Formula & Space group & System & Functional & Result \\
\hline
rhombohedral HfNb₂WC₃ & R3m, rhombohedral & zirconium-on-niobium substitution (Zr(Nb)) (3-fold site), 1 in every 14 substituted & DFT-PBEsol & energy of substitution 0.03 eV \\
trigonal Sn₂GeSi & P3̄m1, trigonal & neutral germanium-on-tin antisite defect (Ge(Sn)) (next to 1 Ge and 3 Sn), supercell of 32 atoms & DFT-PBEsol & density of states within about 0.4 eV of the Fermi energy 0.256 states/eV per atom \\